Computed values

Q: What does HSE06 give for H_O (one H on an O site) in amorphous In-Ga-Zn oxide with In:Ga:Zn = 1:2:1 (mean over 4 sites with 1 In + 1 Ga + 1 Zn around the site) (remark: a learned potential made the glass; not checked against measurements; leaves out levels buried in the valence band; some of its traps are shallow in r2SCAN, and may ionise in a larger cell)?
A: The occupied KS defect level relative to the CBM, charge state -1 is -1.08 eV.

Q: What does HSE06 give for an O vacancy holding one H in amorphous In-Sn oxide (In:Sn = 1:1) (mean over sites) (remark: a learned potential made the glass; not checked against measurements; leaves out levels buried in the valence band, so may be too shallow; some of its traps are shallow in r2SCAN, and may ionise in a larger cell)?
A: The occupied KS defect level relative to the CBM, charge state -1 is -0.54 eV.

Task: estimate the HSE06 (relaxed in HSE06) result for an O vacancy holding one H in amorphous In-Ti oxide (In:Ti = 5:1) (mean over sites) (remark: a learned potential made the glass; not checked against measurements; leaves out levels buried in the valence band, so may be too shallow; some of its traps are shallow in r2SCAN, and may ionise in a larger cell).
Answer: occupied KS defect level relative to the CBM, charge state -1 -1.10 eV

Q: What does HSE06 give for O-vacancy defect in an a-In-Ta-O film composition of In:Ta = 5:1 (atomic) (site-averaged (4 sites), O site coordinated by 2 In + 1 Ta) (remark: a learned potential made the glass; probably too shallow; leaves out levels buried in the valence band; some of its traps are shallow in r2SCAN, and may ionise in a larger cell)?
A: The occupied KS defect level relative to the CBM, charge state 0 is -1.30 eV.